First-principles data

* 4H-silicon carbide, nickel substituting for silicon, 4H polytype, charge 0, spin 1, on the hexagonal site of Si, about Cs symmetry, nucleus: C with 3 Si at 1.86 Å and 1 Ni at 1.95 Å, 1.95 Å from the atom with the most spin: DFT-HSE06 ¹³C isotropic hyperfine parameter a_iso 29.3 MHz, dipolar ¹³C hyperfine coupling constant T (A∥ = a_iso + 2T) 11.0 MHz, net spin within the atom's Voronoi cell 0.240 electrons, net s-electron spin within the atom's projector augmented-wave sphere 0.012 electrons, p contribution to the site's PAW-sphere spin magnetisation 0.121 electrons
* cubic diamond (carbon), copper on a lattice site, charge 0, spin 3/2, about Td symmetry, nucleus: C with 4 C at 1.50 to 1.55 Å, 2.56 Å from the atom with the most spin, mean of 12 alike: PBEsol on HSE06 geometries ¹³C isotropic hyperfine parameter a_iso -2.03 MHz, dipolar ¹³C hyperfine coupling constant T (A∥ = a_iso + 2T) 0.94 MHz, net spin within the atom's Voronoi cell 0.017 electrons
* diamond cubic silicon, interstitial carbon atom adjacent to an interstitial nitrogen atom, charge 0, spin 1/2, about Cs symmetry, nucleus: C with 3 Si at 1.79 to 1.84 Å, part of the defect and with the most spin: DD-PBE0 on HSE06 geometries ¹³C isotropic hyperfine parameter a_iso 37.9 MHz, dipolar ¹³C hyperfine coupling constant T (A∥ = a_iso + 2T) 43.2 MHz, net spin within the atom's Voronoi cell 0.490 electrons